{"formula": "GaInO4Zn", "sg": "P2/m", "case": "oxygen vacancy adjacent to a substitutional nitrogen impurity at the oxygen site (V_O–N_O), ordered rows of Ga and Zn, defect charge +1, Cs point symmetry", "xc": "r²SCAN", "interatomic distance d_N–Ga from the defect N, averaged over 2 adjacent Ga atoms [Å]": 1.878, "total magnetic moment (spin contribution) [μB]": 0}
{"formula": "monoclinic Ga2O3", "case": "interstitial gallium adjacent to a substitutional nitrogen impurity at the oxygen site (Ga_i–N_O), q = +2, 3-coordinate O and 4-coordinate Ga sites, point group C1 (approximately Cs)", "xc": "HSE06 at r²SCAN's lattice", "interatomic distance d_N–Ga from the defect N, averaged over 2 adjacent Ga atoms [Å]": 1.829}